Simulation summary

ωB97M-V//r2SCAN+rVV10 predicts that the reaction Si(nBu)(OH)3 → C4H11O3Si* + H* (by O-H scission; Si(nBu)(OH)3 = butyltrihydroxysilane) on amorphous Al2O3 with 7.2 OH per nm² (1.11 nm² cell) (remark: r2SCAN+rVV10 missed its lab check on barriers; crowded by its periodic images; one patch of a glass that a learned potential made; the slab has a lower form) has an activation barrier from the adsorbed state of 0.70 eV and a transition-state level, with the zero of energy at the separated reactants of -1.32 eV.
rev-vdW-DF2//r2SCAN+rVV10 predicts that the reaction W(CO)5* → W(CO)4* + CO* (further dissociation; following W(CO)6 → W(CO)5* + CO*; the grafted W is bonded to four Ru of the surface) on bare Ru(0001) (1.01 nm² cell) (remark: not checked against measurements; the saddle may be that of another motion) has an activation energy referenced to an intermediate of 0.32 eV, a barrier for the reverse reaction of 0.07 eV and an overall energy barrier (largest rise from any state to a later one) of 0.32 eV.
RPBE//r2SCAN+rVV10 gives the reaction C2H3O2* + NH3 → AcOH + NH2* at a full inhibitor layer of acetic acid (bound by AcOH → C2H3O2* + ½ H2; 6.7 per nm²) on clean (111) facet of Cu (slab cell with a surface area of 1.48 nm²) (remark: r2SCAN+rVV10 missed its lab check on layers' densities and losses; includes a rearrangement of the surface; other bonds change too) an activation barrier from the adsorbed state of 0.42 eV.
RPBE//r2SCAN+rVV10 gives the etch step H2O2(g) → H2O (near the surface, with no covalent bond to it) + O (on a further Si and a further Si), with the surface's Si-Si parted (the first reaction of H2O2 near the Si-Ge back bond of (*Ge)2(*GeH)SiH; Ge in place of three of the site's Si neighbours) on Si(100)-(2×1):H with one H on each dimer atom (A = 1.18 nm² per surface cell) (remark: r2SCAN+rVV10 missed its lab check on barriers; another bond may react more easily) an activation energy from the adsorbed state of 0.82 eV, a relative energy of the transition state, with the separated reactants as zero of 0.97 eV, a reverse activation barrier, E$_{a}$,rev of 4.92 eV and an overall barrier (largest rise from any state to a later one) of 0.97 eV.